MoOF4 adsorbed on Mo(110) with a precoverage of 3.6 C2H5 nm⁻², periodic surface cell of 1.12 square nanometres / rev-vdW-DF2 (remark: the layer rearranges into a higher form than its reference, and a lower one may exist; it may split as it lands) / shortest Mo_ads–Mo_surf distance: 2.58 Å / nearest-neighbour F_ads–Mo_surf distance: 2.17 Å / nearest-neighbour O_ads–Mo_surf distance: 2.06 Å / longest Mo–F bond in the adsorbed species: 2.09 Å / r(Mo–O) within the adsorbate: 2.10 Å